First-principles data

dissociation of SiH<sub>4</sub>* into SiH<sub>3</sub>* and H* on the Si-terminated (112) surface of tetragonal WSi<sub>2</sub> precovered with 7.2 Si/nm², 1.24 nm² cell; harmonic transition-state theory on rev-vdW-DF2 (remark: this method missed its lab check on clean surfaces' barriers; the surface itself rearranges; an adsorbed state may be short-lived); log10 of the backward rate constant in s⁻¹ (300 °C, per site at unit coverages): -0.8
(0001)-oriented α-quartz (SiO<sub>2</sub>) with 9.7 × 10¹⁴ geminal surface hydroxyls per cm², etch step (*O)2SiCl2 + HCl(g) + H2O(g) → (*O)SiCl3 + *OH + H2O(g) (HCl breaking the Si-O back bond, with H2O as the proton's relay), 1.44 nm² cell; HSE06-D3(BJ)//r²SCAN+rVV10 with a CCSD(T) cluster correction (remark: not checked against measurements); reaction energy (from the separated reactants to the separated products): 0.36 eV; reaction energy (from the separated reactants to the adsorbed products, before desorption): 0.16 eV; desorption energy of the gaseous product: 0.20 eV
reaction MoH2(Cp)* → MoH(Cp)* + H* on Si-terminated Mo5Si3(110); optB88-vdW//rev-vdW-DF2 (remark: this method puts whole depositions too far uphill); reaction energy (each species adsorbed separately): -0.34 eV
amorphous Al<sub>2</sub>O<sub>3</sub> sandwiched between W(110) electrodes with 6.2 additional O atoms/nm², added W atom (bonded to 5 O at 1.88 to 2.53 Å and 1 W at 2.69 Å; 2.4 Å into the amorphous Al2O3 from the electrode's outer plane) at W on Al's site (2.4 Å into the amorphous Al2O3 from the electrode's outer plane) in a stack; PBEsol ΔSCF on r²SCAN geometries (remark: atoms' shifts narrowly missed their lab check; one small model of the interface; the stack has a lower, rebuilt form; includes a wider rearrangement of the stack; a final state screened by an electron from the metal, up to 1 eV under the poorly screened one); core-level W 4f7/2 binding energy (from the Fermi level, calibrated to one measured line): 32.49 eV; core-level W 4f binding-energy shift (relative to the mean line inside the electrode without the defect): 1.34 eV; initial-state part of the W 4f shift (relative to the mean line inside the electrode without the defect): 1.55 eV; final-state (screening) part of the W 4f shift (relative to the mean line inside the electrode without the defect): -0.21 eV
amorphous HfO<sub>2</sub> surface at a coverage of 6.7 OH per nm², C atom (bonded to 2 H, N and C) of intact adsorbed HNEtMe, coverage 0.84 per nm²; r²SCAN ΔSCF on r²SCAN+rVV10 geometries (remark: its lab check passed, but had no case like this; one small patch, and a learned potential made the glass); core-level C 1s binding energy (from the vacuum level of the adsorbate-free surface, calibrated to one measured line): 290.67 eV
In-site-doped In<sub>2</sub>O<sub>3</sub> (Ia-3) with [Se]/([Se] + [In]) = 3.12% (9.5×10²⁰ cm⁻³), periodic array of neutral dopants, site beside 6 O, at the undoped r2SCAN lattice, site symmetry 1, no spin-orbit coupling; TASK on r²SCAN geometries (remark: not checked against measurements; another form is close in energy, and other methods may prefer it); dopant scattering potential for electrons (rms matrix element times cell volume, between states 0.62 Å⁻¹ apart and 1.21 eV from the band edge): 96 eV Å³
(111) surface of copper, initially bare, with 6.1 hydrogen atoms added per square nanometer, recoil ejection of CuH from the surface, kick along the outward normal to the group CuH as a whole with ligands that it shared with its neighbours, which has 9 Cu-Cu, 1 Cu-H and 2 H-Cu bonds to the surface and whose Cu lies 0.94 Å below the highest atom, 0.66 nm² cell at 0 K; DFT-r2SCAN; mean length of its Cu-Cu bonds to the surface (before the kick): 2.55 Å; length of its Cu-H bond to the surface (before the kick): 1.72 Å; mean length of its H-Cu bonds to the surface (before the kick): 1.72 Å; Cu-H bond length within the group (before the kick): 1.73 Å; total Bader charge of the group (before the kick): -0.10 e; Bader charge of the kicked Cu (before the kick): 0.17 e
decomposition of adsorbed cyclic CH<sub>2</sub>CH<sub>2</sub>CH<sub>2</sub>CH<sub>2</sub>CH<sub>2</sub>CH<sub>2</sub>CH<sub>2</sub>CH<sub>2</sub> into adsorbed cyclic CH<sub>2</sub>CH<sub>2</sub>CH<sub>2</sub>CH<sub>2</sub>CH<sub>2</sub>CH<sub>2</sub>CH<sub>2</sub>CH plus adsorbed H on θ-CuAl<sub>2</sub>(101) with Al/Cu termination; optB88-vdW//rev-vdW-DF2 (remark: not checked against measurements); reaction energy (each species adsorbed separately): 0.22 eV